Formula, Symmetry, Theory, Energy of formation [eV per atom], experiment
SnSi2, Cm, PET-MAD-S 1.6 (machine-learned potential), 0.13, -
Y2Fe17B3, R-3m, PBE, -0.09, -
CoRu, P3m1, MACE-MPA-0 (machine-learned potential), 0.18, -
CaF2-type NiSi2, -, PET-OMat-S (machine-learned potential), -0.35, formation enthalpy -94.2 kJ/mol (298 K)